DFT results

1. SnNi8As2(001) surface [P-1], 18.0 Å thick film: PBEsol electron work function 4.90 eV
2. Ga2Te5 (digallium pentatelluride) [C2/m]: r2SCAN+D3(BJ) hole effective mass (harmonic mean over directions) 0.296 m_e, shear modulus (VRH average) 13.71 GPa, Hill-averaged Young's modulus 33.52 GPa, polycrystalline Poisson's ratio ν (Hill average) 0.223
3. AgCuPd6Fe2 [Cm]: EAM (force field) shear modulus (VRH average) 46.14 GPa, Hill-averaged Young's modulus 127.0 GPa, frequency of the highest optical mode at Γ in the computed cell 231.6 cm⁻¹, polycrystalline Poisson's ratio ν (Hill average) 0.376, polycrystalline longitudinal sound velocity 4.632 km/s, transverse elastic wave velocity in the polycrystal 2.064 km/s
4. Al3InPSb3 [Pmm2], neutral antimony vacancy (site 2 of 3), 32-atom host supercell: r2SCAN (remark: doubtful: the cell, or its vacuum, may be too small for this result) average outward breathing displacement of the defect's nearest neighbours 0.092 angstrom, greatest distance moved by any host atom 0.774 angstrom
5. Ga2InTe3 [Cm]: rVV10 min. optical phonon freq. at Γ (imag. as negative) 33.29 cm⁻¹
6. AlBa2SiP(010) surface [P21/m], 17.3 Å thick film: r2SCAN CBM depth below vacuum 2.60 eV
7. HgAg2SiSe2Te2 [C2], neutral copper interstitial, 32-atom host supercell: r2SCAN greatest distance moved by any host atom 0.948 angstrom
8. Zn2Ni9Co3Ru2 [Fmm2]: r2SCAN computed band gap 0.00 eV
9. TiIr2In [I4/mmm], neutral N interstitial, 32-atom cell: BEEF-vdW average DOS within approximately ±0.4 eV of the Fermi level 0.365 states/eV per atom
10. reidite (ZrSiO4) [I41/a], Ti substituting for Zr, 1 in 4: r2SCAN unit-cell edge length a 4.695 angstrom, c lattice constant 10.47 angstrom, doped-site bond distance d_avg, averaged over the 8 nearest neighbours 2.138 angstrom, change in cell volume per atom -2.455 %
11. Al2Sc3YN6 [P2/m], neutral aluminum vacancy, 24-atom host supercell: MS1 net spin magnetization integrated over the cell 2.956 μ_B, largest local magnetic moment (spin contribution) 0.429 μ_B
12. Zn3Mg2S4Te [R3m]: r2SCAN volume 22.6 A^3/atom
13. MAX-phase GaTi2N, tantalum at the titanium position, on 1 of 16 sublattice sites: N12 (remark: doubtful: it includes the strain energy of another functional's geometry) ΔE_sub 0.94 eV
14. Mo2WGe6(100) surface [Fmmm], 9.3 Å thick film: v2-sregTM average DOS within approximately ±0.2 eV of the Fermi level 0.659 states/eV per atom
15. CuAg3La4(110) surface [P4/mmm], 13.1 Å thick film: HSE03 (remark: doubtful: it includes the strain energy of another functional's geometry) γ_surf 0.77 J m-2
16. ordered Mg0.5Hg0.5I(11-20) surface [R-3m], 8.2 Å thick film: r2SCAN (remark: doubtful: the cells may differ in a second way, such as a distortion that only some of them made, so their differences needn't come from the stated change) γ_surf 0.08 J m-2
17. AlB2N2P [I-4m2], Sn substituting for Al, 11.1% Sn: PBEsol computed largest E_g near the Fermi energy 0.730 eV, computed energy gap between occupied and unoccupied states 0.000 eV
18. CuMgBa [P4/nmm]: vdW-DF-C09 computed band gap 0.00 eV
19. zinc-blende magnesium selenide [F-43m], manganese at the magnesium position, on 1 of 27 sublattice sites: DD-r2SCANH computed largest E_g near the Fermi energy 4.411 eV, computed energy gap between occupied and unoccupied states 4.411 eV, net spin magnetization integrated over the cell 5 μ_B, largest local magnetic moment (spin contribution) 4.540 μ_B; vs observed: undoped MgSe (zinc blende, F-43m): band gap 4.05 eV (300 K)
20. Ga9Zn3Sr [P-1], neutral strontium self-interstitial, 26 atoms per supercell, pure elements as reference: HSE06 (remark: doubtful: it includes the strain energy of another functional's geometry) energy of formation 0.68 eV
21. Na3Ba3As2Bi, slab cut parallel to the (10-10) plane, film thickness ~7 Å, plane indexed on the ordered lattice, Ca replacing the outermost Ba atoms: PBEsol computed band gap 0.19 eV
22. Pb5SSe2Te2(010) surface [I4mm], 9.3 Å thick film: HSE06 computed band gap 1.19 eV
23. Rb2GeBr2I2 [I4/mmm]: r2SCAN volume 39.6 A^3/atom
24. Pt4VTa3 [Fmm2]: r2SCAN+D3(BJ) formation energy -0.68 eV/atom